LAK on r2SCAN geometries run on a-InGaZnO₄ (cooling rate 270 K/ps), O atom (bonded to 1 In, 1 Ga and 1 Zn; 3.10 Å from the defect) at an O vacancy holding one H (charge +1; as H on metal; the missing O was bonded to 2 In, 1 Ga and 1 Zn; nearest metals Ga at 1.8 Å, Zn at 2.2 Å, In at 2.6 Å, In at 2.8 Å and Ga at 3.3 Å) (remark: such values missed their lab check; a learned potential made the glass) finished: C_Q(¹⁷O) = 5.22 MHz